{"formula": "Pd18Tl2In25", "sg": "Cm", "case": "middle pair", "xc": "DFT-r2SCAN", "shortest Tl–Tl distance [angstrom]": 4.371}